intermetallic TaZnAl in Amm2, #38 by r2SCAN => number of electrons in occupied 5d states per Ta atom 4.3, DOS-weighted average of E − EF over occupied Ta 5d states -1.94 eV, number of electrons in occupied 3d states per Zn atom 9.9, DOS-weighted average of E − EF over occupied Zn 3d states -7.82 eV, number of electrons in occupied 3p states per Al atom 2.7, DOS-weighted average of E − EF over occupied Al 3p states -4.07 eV
C11H11NO3S in P-1, #2 by r2SCAN+rVV10 => number of electrons in occupied 2p states per N atom 3.3, VBM-referenced center of mass of the occupied N 2p partial DOS -6.20 eV, number of electrons in occupied 3p states per S atom 3.9, VBM-referenced center of mass of the occupied S 3p partial DOS -3.50 eV